| compound | symmetry | theory | result | measured |
|---|---|---|---|---|
| pyrochlore Hg2Ru2O7 | - | r2SCAN+rVV10 | B0 188 GPa | - |
| Ce2Co3P2N2 | P4/nmm | r2SCAN+rVV10 | mean atomic volume 13.3 Å3/atom | - |
| Ca2SiO4 | P212121 | DFT-r2SCAN | D_calc 3.26 g/cm3; ΔE vs. competing phases 32 meV atom⁻¹; cohesive energy per atom 6.18 eV per atom | Ca2SiO4 (larnite (β), P21/c): density = 3.28 g/cm³ (measured specific gravity) |
| Mg4Si2O7(OH)2 | Imm2 | r2SCAN+rVV10 | D_calc 2.16 g/cm3; ΔE vs. competing phases 95 meV atom⁻¹; cohesive energy per atom 5.46 eV per atom | - |